At the r2SCAN level, Nb8Pt (I4/mmm, tetragonal) shows a CIELAB lightness L* of 84, an a* value of 1, a yellowness (b*) of 6 and a CIE 1976 a,b chroma of 6.
According to r2SCAN, Sr2Au3P (Pmm2, orthorhombic) has a CIELAB lightness L* of 66, an a* value of 2, a yellowness (b*) of -5 and a CIE 1976 a,b chroma of 5.
At the r2SCAN+rVV10 level, Sr2AgBi2 (C2/m, monoclinic) shows a CIELAB lightness L* of 71, an a* value of 2, a yellowness (b*) of 5 and a CIE 1976 a,b chroma of 6.
According to r2SCAN, CaRhIn (P-62m, hexagonal) has a CIELAB lightness L* of 82, an a* value of 1, a yellowness (b*) of 0.00 and a CIE 1976 a,b chroma of 1.
At the r2SCAN level, YSc2SnN (P4/mmm) shows a CIELAB lightness L* of 64, an a* value of 7, a yellowness (b*) of -6 and a CIE 1976 a,b chroma of 10.
At the r2SCAN level, Mg4CuAg2 (R-3m, rhombohedral) shows a CIELAB lightness L* of 85, an a* value of 6, a yellowness (b*) of -8 and a CIE 1976 a,b chroma of 10.
At the r2SCAN level, Pd4Bi (Imma, orthorhombic) shows a CIELAB lightness L* of 82, an a* value of 1, a yellowness (b*) of 3 and a CIE 1976 a,b chroma of 3.
According to r2SCAN, TaPd3Pt4 (I4/mmm, tetragonal) has a CIELAB lightness L* of 83, an a* value of 0.00, a yellowness (b*) of 4 and a CIE 1976 a,b chroma of 4.
According to r2SCAN, Sc3MgO (Pmmm) has a CIELAB lightness L* of 80, an a* value of -1, a yellowness (b*) of 11 and a CIE 1976 a,b chroma of 11.
According to r2SCAN+rVV10, ZrTe2 (R-3m) has a CIELAB lightness L* of 62, an a* value of 18, a yellowness (b*) of 12 and a CIE 1976 a,b chroma of 22.
At the r2SCAN level, MgRh2Cu (C2/m, monoclinic) shows a CIELAB lightness L* of 84, an a* value of -1, a yellowness (b*) of 5 and a CIE 1976 a,b chroma of 5.
According to r2SCAN, Pt4Sb3As (P-6m2, hexagonal) has a CIELAB lightness L* of 86, an a* value of 1, a yellowness (b*) of 6 and a CIE 1976 a,b chroma of 6.
At the r2SCAN level, Sr2AlSi3 (Imm2) shows a CIELAB lightness L* of 69, an a* value of 1, a yellowness (b*) of 4 and a CIE 1976 a,b chroma of 4.
At the r2SCAN level, Pd7AlGe2 (I4/mmm, tetragonal) shows a CIELAB lightness L* of 82, an a* value of 0.00, a yellowness (b*) of 6 and a CIE 1976 a,b chroma of 6.
According to r2SCAN, CuSc6S4 (Cmcm, orthorhombic) has a CIELAB lightness L* of 74, an a* value of 4, a yellowness (b*) of 16 and a CIE 1976 a,b chroma of 17.
According to r2SCAN+rVV10, 1T-VSe2 (P-3m1, trigonal) has a CIELAB lightness L* of 72, an a* value of 0.00, a yellowness (b*) of 14 and a CIE 1976 a,b chroma of 14.
At the r2SCAN level, HfNbCu (P4/nmm) shows a CIELAB lightness L* of 79, an a* value of 0.00, a yellowness (b*) of 1 and a CIE 1976 a,b chroma of 1.
According to r2SCAN, YIr6B5 (C2/m, monoclinic) has a CIELAB lightness L* of 76, an a* value of 0.00, a yellowness (b*) of 2 and a CIE 1976 a,b chroma of 2.
According to r2SCAN, BaHf3N4 (P63/mmc, hexagonal) has a CIELAB lightness L* of 66, an a* value of 34, a yellowness (b*) of 44 and a CIE 1976 a,b chroma of 56.
According to r2SCAN, NiPt4Zn5 (P4/mmm, tetragonal) has a CIELAB lightness L* of 81, an a* value of 0.00, a yellowness (b*) of 6 and a CIE 1976 a,b chroma of 6.
According to r2SCAN, ScMn2CP (Cmcm, orthorhombic) has a CIELAB lightness L* of 75, an a* value of 4, a yellowness (b*) of 4 and a CIE 1976 a,b chroma of 5.
At the r2SCAN level, CoIr2 (I4/mmm) shows a CIELAB lightness L* of 89, an a* value of 0.00, a yellowness (b*) of 2 and a CIE 1976 a,b chroma of 2.
According to r2SCAN, Pr2Pd3Ge5 (Ibam, orthorhombic) has a CIELAB lightness L* of 78, an a* value of 1, a yellowness (b*) of 3 and a CIE 1976 a,b chroma of 3.
At the r2SCAN level, ScRhAuZn (I-4m2, tetragonal) shows a CIELAB lightness L* of 77, an a* value of -2, a yellowness (b*) of 1 and a CIE 1976 a,b chroma of 2.